Relaxed structures from a DFT study of interstitial H near the interface of Si3N4 on Si(111)

They can include metastable forms and reference structures, such as a clean host or a free molecule. Learned potentials proposed many of the starting structures, and made any amorphous part.

A periodic cell (H51N166Si344, net moment 1 μB), relaxed in HSE06:
561
Lattice="11.5491 13.3358 0 -11.5491 13.3358 0 -0.9832 0.6514 26.3475" pbc="T T T"
Si -4.113 6.501 0.446
Si 1.612 3.391 0.491
Si -0.406 6.685 0.46
Si 1.617 16.725 0.489
Si -4.11 19.842 0.454
Si -0.397 20.022 0.462
Si 3.613 6.924 0.563
Si 3.62 20.26 0.555
Si -5.862 10.2 0.713
Si 1.782 10.182 0.654
Si 5.69 10.206 0.714
Si -0.32 13.648 0.724
Si 11.225 13.651 0.727
Si -6.264 16.937 0.708
Si 5.286 16.936 0.7
Si 1.784 23.52 0.651
Si -8.058 13.525 0.771
Si 3.495 13.524 0.77
Si -2.228 10.232 0.921
Si -2.224 23.572 0.925
Si -2.2 3.386 0.992
Si -2.198 16.723 0.995
Si -4.058 13.518 1.149
Si 7.491 13.521 1.146
Si 1.641 5.692 1.17
Si 1.656 19.027 1.167
Si -0.231 8.998 1.255
Si -0.227 22.336 1.255
Si -4.07 8.841 1.377
Si 7.481 8.852 1.389
Si -7.864 9.099 1.45
Si 3.687 9.102 1.45
Si -9.973 12.398 1.491
Si -6.082 12.402 1.54
Si 1.579 12.398 1.49
Si 5.47 12.405 1.547
Si -6.099 19.103 1.52
Si 5.45 19.099 1.521
Si -2.218 5.665 1.589
Si -8.06 15.723 1.564
Si 3.493 15.722 1.565
Si -4.281 15.813 1.604
Si 7.268 15.814 1.605
Si -2.213 19.004 1.587
Si -0.22 2.414 1.714
Si -0.215 15.748 1.709
Si -2.11 12.419 1.79
Si 9.437 12.423 1.797
Si 1.659 5.701 3.641
Si 1.688 19.036 3.64
Si -0.223 9.017 3.711
Si -0.219 22.353 3.711
Si -4.096 8.969 3.773
Si 7.453 8.984 3.79
Si 3.639 9.057 3.81
Si 3.64 22.392 3.81
Si -2.193 5.714 3.928
Si -9.916 12.399 3.861
Si -6.062 12.409 3.877
Si 1.634 12.399 3.861
Si 5.488 12.413 3.887
Si -7.993 15.73 3.905
Si 3.562 15.728 3.91
Si -4.157 15.76 3.939
Si 7.391 15.759 3.942
Si -6.036 19.092 3.879
Si -2.189 19.055 3.921
Si 5.516 19.085 3.884
Si -0.242 2.386 4.022
Si -0.236 15.723 4.015
Si -2.118 12.389 4.068
Si 9.43 12.393 4.077
Si 1.695 7.909 4.528
Si 1.698 21.244 4.53
Si -0.227 4.633 4.649
Si 3.553 4.636 4.592
Si -2.144 7.951 4.618
Si -4.121 11.232 4.56
Si -7.973 11.274 4.606
Si 3.575 11.275 4.609
Si 7.427 11.251 4.597
Si -0.207 17.98 4.611
Si 3.572 17.959 4.627
Si -2.143 21.291 4.615
Si -6.02 7.956 4.671
Si 5.528 7.96 4.673
Si -0.212 11.211 4.68
Si -9.875 14.597 4.74
Si -6.062 14.626 4.694
Si -2.209 14.641 4.732
Si 1.677 14.597 4.74
Si 5.49 14.627 4.707
Si 9.336 14.643 4.746
Si -4.126 17.971 4.699
Si 7.423 17.965 4.711
Si -0.211 24.547 4.682
Si 1.692 7.914 6.925
Si -4.136 11.253 6.921
Si 1.694 21.249 6.927
Si -0.255 4.61 7.017
Si 3.557 4.623 6.961
Si -2.167 7.942 6.984
Si -6.034 7.955 7.024
Si 5.515 7.959 7.025
Si -7.957 11.277 6.95
Si -0.235 11.273 7.019
Si 3.59 11.278 6.953
Si 7.413 11.279 6.971
Si -6.041 14.627 7.04
Si 3.59 17.938 7.016
Si -4.106 17.96 7.037
Si -0.223 17.965 6.961
Si -2.167 21.281 6.978
Si -0.233 24.608 7.022
Si -4.106 4.619 7.054
Si -9.872 14.611 7.084
Si -2.207 14.622 7.077
Si 1.679 14.611 7.085
Si 5.512 14.626 7.057
Si 9.338 14.621 7.094
Si 1.689 10.147 7.714
Si -2.197 10.178 7.706
Si -2.195 23.513 7.709
Si 1.693 23.483 7.715
Si 1.658 3.515 7.844
Si -4.109 6.845 7.789
Si -0.231 6.827 7.758
Si 3.602 6.813 7.791
Si -6.046 10.187 7.787
Si 5.499 10.189 7.796
Si -11.809 13.515 7.838
Si -7.939 13.474 7.788
Si -4.141 13.459 7.791
Si -0.261 13.516 7.83
Si 3.611 13.473 7.796
Si -6.057 16.875 7.776
Si -2.15 16.86 7.78
Si 1.657 16.852 7.841
Si 3.605 20.146 7.797
Si -4.108 20.182 7.78
Si -0.231 20.165 7.752
Si -2.189 3.502 7.861
Si 7.408 13.49 7.863
Si 5.533 16.851 7.858
Si -2.2 10.187 10.033
Si 1.686 10.179 10.038
Si -2.199 23.515 10.032
Si 1.689 23.516 10.04
Si -4.133 6.831 10.138
Si -0.231 6.816 10.107
Si -7.924 13.464 10.122
Si 3.627 13.465 10.13
Si -6.05 16.892 10.127
Si -2.139 16.852 10.124
Si -4.132 20.168 10.13
Si -0.237 20.152 10.105
Si -2.205 3.477 10.238
Si 1.65 3.516 10.228
Si 3.624 6.785 10.165
Si -6.051 10.19 10.154
Si 5.494 10.188 10.159
Si -4.152 13.427 10.154
Si -11.805 13.551 10.209
Si -0.254 13.552 10.202
Si 5.567 16.848 10.244
Si 1.64 16.856 10.223
Si 3.623 20.12 10.167
Si 7.399 13.482 10.257
Si -4.108 15.711 10.575
Si -0.255 9.078 10.713
Si -0.252 22.412 10.711
Si -7.988 9.025 10.831
Si 3.557 9.024 10.832
Si -4.101 9.068 10.835
Si -7.933 15.689 10.84
Si 3.609 15.698 10.828
Si -4.104 22.401 10.835
Si -2.192 5.738 10.867
Si -9.856 12.397 10.878
Si -2.174 12.379 10.884
Si 1.691 12.394 10.875
Si 9.374 12.367 10.88
Si -2.198 19.074 10.872
Si 1.687 5.751 11.014
Si 1.679 19.091 11.011
Si -0.278 2.443 11.114
Si -6.077 12.368 11.096
Si 5.472 12.362 11.109
Si -0.284 15.774 11.115
Si -5.995 19.062 11.095
Si 5.549 19.063 11.105
Si 7.446 15.683 11.159
H -4.057 15.527 12.464
Si -0.285 9.08 13.003
Si -0.291 22.409 13
Si 3.471 9.04 13.147
Si -7.909 15.677 13.147
Si 3.603 15.692 13.126
Si 3.466 22.376 13.145
Si -2.195 5.798 13.187
Si -4.152 9.075 13.153
Si 9.377 12.341 13.202
Si -2.181 12.362 13.214
Si 1.667 12.448 13.213
Si -9.883 12.457 13.217
Si -2.209 19.107 13.202
Si -4.157 22.412 13.153
Si 1.779 5.794 13.406
Si 1.766 19.139 13.402
Si -6.15 12.297 13.537
Si 5.396 12.318 13.546
Si -5.947 19.06 13.55
Si -0.295 2.567 13.551
Si 7.469 15.639 13.636
Si -0.31 15.903 13.561
Si 5.594 19.073 13.552
Si -2.185 8.038 13.874
Si -0.206 11.256 13.893
Si -2.195 21.364 13.873
Si -0.204 24.587 13.887
Si -6.118 8.096 13.997
Si 5.432 8.085 13.996
Si -4.099 11.241 14.013
Si 7.446 11.245 14.011
Si -9.87 14.716 14.034
Si 1.667 14.702 14.023
Si -4.064 15.577 14.039
Si 1.525 8.057 14.074
Si -7.888 17.807 14.099
Si 3.643 17.819 14.085
Si 1.519 21.398 14.073
Si -0.254 5.03 14.204
Si -8.167 11.115 14.163
Si 3.388 11.115 14.172
Si -0.259 18.367 14.216
Si -3.915 4.65 14.334
Si 9.535 14.396 14.294
Si 5.32 14.551 14.335
Si -1.998 14.387 14.375
Si -6.244 14.487 14.412
Si -3.921 17.992 14.418
H -3.926 11.057 15.487
H 7.624 11.051 15.482
N -1.872 8.213 15.592
N -6.159 8.72 15.613
N 5.379 8.679 15.622
N 0.154 11.208 15.63
N -1.879 21.553 15.588
N 0.147 24.561 15.625
N -9.609 14.832 15.748
N 1.962 14.788 15.73
N -7.957 17.206 15.707
N 3.538 17.215 15.688
N -0.55 5.867 15.816
N 1.036 8.423 15.795
N 3.006 10.445 15.813
N -8.549 10.456 15.807
H 7.109 15.466 15.798
N -0.55 19.21 15.828
N 1.029 21.771 15.792
N -1.658 13.552 15.894
N 9.842 13.58 15.855
H -5.032 15.83 15.896
N -3.456 4.793 16.027
H -2.177 9.108 15.96
H -2.199 22.441 15.959
N -6.82 14.489 16.125
N 4.787 14.571 16.064
N -3.478 18.226 16.105
H 6.117 8.312 16.216
H -5.392 8.397 16.197
Si -0.425 7.609 16.311
Si 1.335 10.094 16.321
Si -8.202 15.58 16.336
Si 3.35 15.579 16.304
Si -0.431 20.958 16.311
Si 1.328 23.446 16.317
H -10.028 14.149 16.382
H 1.545 14.114 16.373
Si -1.837 5.007 16.638
Si -7.241 9.587 16.623
Si 4.307 9.563 16.629
H -0.339 16.51 16.65
H -0.297 3.183 16.667
Si -0.557 12.371 16.685
Si -1.838 18.367 16.666
Si -0.586 25.731 16.661
N 7.171 15.569 16.808
N -4.586 15.722 16.806
N -1.305 16.733 16.849
N -1.267 3.394 16.862
Si -2.758 13.333 17.215
Si 8.763 13.364 17.198
N -4.49 13.046 17.292
N 7.043 13.007 17.271
Si 7.113 17.264 17.258
Si -4.482 17.378 17.335
Si 4.036 17.724 17.278
Si -7.518 17.763 17.302
Si -5.632 14.5 17.423
Si 5.948 14.482 17.375
H 3.227 7.626 17.524
H -3.364 7.908 17.534
N 5.641 17.935 17.504
H 3.243 20.976 17.503
H -3.356 21.182 17.545
H -8.029 12.45 17.586
H 3.524 12.41 17.582
N -5.937 18.102 17.565
H 1.956 5.382 17.712
N -6.322 10.587 17.675
N 5.228 10.56 17.683
N -1.857 11.9 17.697
N 0.672 13.045 17.741
N -10.902 13.055 17.731
H 2.011 18.773 17.665
N -1.882 25.246 17.666
N 3.668 8.501 17.797
N 3.673 21.852 17.786
N -8.26 16.23 17.909
N 3.267 16.207 17.887
N -0.706 8.159 18.043
N 0.996 10.397 18.023
Si -4.933 11.526 18.046
Si 6.619 11.499 18.04
N 2.949 18.863 18.035
N -0.707 21.502 18.042
N 0.996 23.74 18.019
N 2.899 5.53 18.051
N -1.989 5.823 18.149
H -11.255 13.878 18.211
H 0.336 13.885 18.202
N -1.939 19.147 18.197
Si -1.9 2.714 18.29
Si -1.92 16.069 18.293
Si -2.276 7.45 18.389
N -2.2 14.399 18.425
N 9.39 14.375 18.435
Si -2.261 20.771 18.416
N -3.7 10.375 18.537
N 7.857 10.356 18.533
N 3.231 12.143 18.515
N -8.33 12.159 18.51
N -3.369 3.612 18.639
Si -9.994 11.937 18.709
Si 1.569 11.923 18.718
N -3.388 16.96 18.662
H -1.518 5.379 18.928
H -1.391 18.731 18.939
Si 0.089 9.337 19.041
N 5.136 14.762 19.012
Si 0.091 22.68 19.036
N -6.434 14.767 19.059
Si -2.303 24.552 19.139
H 0.144 3.523 19.166
Si 4.463 11.145 19.182
Si -7.097 11.16 19.174
Si -2.305 11.212 19.161
H 0.154 16.834 19.156
Si -7.109 8.386 19.298
Si 4.444 8.375 19.305
N -0.595 2.89 19.438
N -5.418 8.118 19.374
Si 3.772 15.893 19.448
N -0.609 16.232 19.433
N -5.414 21.447 19.383
N -5.668 12.075 19.487
N 5.894 12.059 19.484
H 7.333 14.416 19.538
Si -7.786 15.901 19.478
H -4.236 14.425 19.559
Si -4.205 9.259 19.678
Si 3.085 18.912 19.744
Si -4.199 22.588 19.683
Si 3.075 5.578 19.758
Si -2.875 14.012 19.945
Si 8.691 14.003 19.942
H 1.672 15.013 19.929
H -9.914 15.082 19.936
N -3.073 7.785 19.989
N -1.203 10.15 20.014
N -3.067 21.12 20.006
N -1.199 23.495 20.006
N 3.709 20.464 20.142
Si -3.754 4.176 20.172
N 3.709 7.124 20.154
Si -5.974 13.579 20.196
Si 5.585 13.577 20.167
Si -3.754 17.511 20.205
N -4.935 5.416 20.291
N -7.422 9.817 20.261
N 4.131 9.807 20.271
N -2.956 12.335 20.322
N 8.596 12.328 20.314
N -7.485 17.502 20.293
N 4.071 17.497 20.269
N -4.93 18.751 20.322
N 1.186 22.335 20.349
N 1.186 8.999 20.355
N -10.037 11.962 20.445
N 1.515 11.959 20.449
N 1.529 6.109 20.548
Si -4.714 7.016 20.47
N -9.11 15.321 20.508
N 2.457 15.319 20.496
N 1.534 19.44 20.536
Si -4.712 20.352 20.485
Si 2.206 7.689 20.835
H -2.466 7.889 20.808
Si 2.206 21.024 20.826
H -2.467 21.23 20.829
N -2.262 4.523 20.933
N -2.259 17.857 20.95
Si -1.175 3.156 21.009
Si -1.173 16.493 21.012
N -4.343 9.939 21.216
N 7.208 9.935 21.218
N -2.382 15.155 21.155
N 9.172 15.152 21.154
N -4.779 16.57 21.248
N 6.776 16.573 21.227
Si 5.513 17.75 21.221
Si -6.04 17.752 21.24
N -7.173 12.944 21.289
N 4.379 12.949 21.265
Si 1.366 10.48 21.377
Si 1.363 23.817 21.369
Si -8.781 12.507 21.626
Si 2.776 12.505 21.622
N -4.973 13.982 21.583
N 6.575 13.988 21.561
Si -3.806 11.55 21.721
Si 7.746 11.547 21.711
N 0.332 3.916 21.791
Si -1.333 10.096 21.79
N 0.337 17.249 21.787
Si -1.333 23.438 21.782
Si 0.664 5.574 21.912
Si 0.67 18.909 21.905
Si -7.78 9.648 22.029
Si 3.772 9.645 22.037
Si -3.937 15.295 21.982
Si 7.613 15.297 21.968
N -5.013 7.354 22.142
Si -9.47 15.296 22.218
Si 2.088 15.296 22.208
N -5.012 20.693 22.156
N -8.81 10.93 22.338
N 2.745 10.932 22.341
N 2.725 8.263 22.381
N 2.727 21.597 22.372
Si -2.115 5.036 22.523
N -0.839 6.206 22.528
Si -4.943 8.976 22.542
N 0.151 10.433 22.522
Si -2.108 18.373 22.535
N -0.831 19.542 22.529
Si -4.941 22.316 22.549
N 0.151 23.771 22.516
N -2.425 11.164 22.603
Si -6.054 13.133 22.59
Si 5.496 13.139 22.568
N -2.423 24.503 22.599
N -1.937 8.696 22.759
N -9.118 13.677 22.775
N 2.437 13.677 22.766
N -1.934 22.034 22.756
N -6.352 18.324 22.885
N 5.197 18.32 22.868
N -5.01 11.887 23.017
N 6.539 11.893 23.003
H 2.6 5.481 23.122
N -6.467 9.551 23.058
N 5.084 9.555 23.067
H 2.61 18.823 23.109
N -10.943 15.258 23.193
N 0.614 15.258 23.188
N -3.486 5.508 23.32
N 1.682 5.885 23.293
N -8.209 16.028 23.26
N 3.343 16.029 23.251
N -3.481 18.847 23.328
N 1.691 19.222 23.283
N -1.598 3.607 23.397
Si -5.083 6.11 23.386
N -1.589 16.944 23.405
Si -5.079 19.448 23.397
Si 0.099 3.524 23.49
Si 0.109 16.859 23.488
Si -1.068 7.475 23.655
N -3.729 15.24 23.677
N 7.814 15.24 23.666
Si -1.061 20.814 23.653
Si 1.97 7.543 23.778
Si -2.644 9.919 23.791
Si 1.975 20.881 23.77
Si -2.639 23.259 23.787
N -6.58 13.907 24.026
N 4.972 13.908 24.01
Si -8.245 14.414 24.035
Si 3.307 14.414 24.028
Si -7.146 17.188 24.012
Si 4.404 17.188 24.003
N 0.423 8.207 24.137
N -4.261 9.527 24.077
Si -5.601 10.648 24.071
Si 5.952 10.66 24.07
N 0.429 21.546 24.133
N -4.257 22.875 24.08
Si 0.187 9.941 24.179
Si 0.191 23.281 24.174
Si -2.422 2.668 24.585
Si -5.184 14.864 24.569
Si 6.363 14.862 24.56
Si -2.414 16.005 24.591
N -1.38 10.161 24.91
Si 0.6 15.049 24.897
Si -10.957 15.051 24.901
N -5.939 16.321 24.886
N 5.607 16.318 24.881
N -1.376 23.5 24.907
Si -3.191 5.7 25.002
H 3.895 7.994 24.962
H -9.524 11.191 24.963
H 2.02 11.192 24.963
Si -3.184 19.04 25.009
H 3.902 21.332 24.953
N -4.811 6.448 25.149
N -1.868 6.874 25.13
N -1.858 20.212 25.131
N 0.632 3.491 25.161
N 2.963 7.653 25.17
H -6.597 12.245 25.219
H 4.956 12.256 25.221
N 0.644 16.825 25.159
H -5.255 16.995 25.224
H 6.29 16.991 25.224
N -4.804 19.789 25.157
N 2.971 20.99 25.163
N 1.128 10.827 25.268
H -1.418 11.087 25.314
N -1.184 14.808 25.349
H -8.162 18.909 25.324
H 3.39 18.909 25.317
N 1.131 24.166 25.266
H -1.414 24.426 25.312
N -1.193 1.473 25.35
N -6.486 11.243 25.379
N 5.072 11.255 25.381
N -9.386 14.331 25.385
N 2.171 14.329 25.381
N -7.665 18.03 25.398
N 3.887 18.031 25.39
N -3.003 4.036 25.593
H -3.879 13.32 25.608
H 7.673 13.326 25.607
N -2.996 17.373 25.596
H -3.404 11.268 25.831
H 8.15 11.274 25.835
N -4.469 14.099 25.868
N 7.078 14.102 25.864
